{"compound": "Ta2W2CN3", "space_group": "Pmm2", "method": "OFR2", "remark": "doubtful: it includes the strain energy of another functional's geometry", "formation energy [eV/atom]": -0.67}
{"compound": "LuVSe4", "space_group": "I41/a", "method": "PBEsol", "formation energy [eV/atom]": -0.85}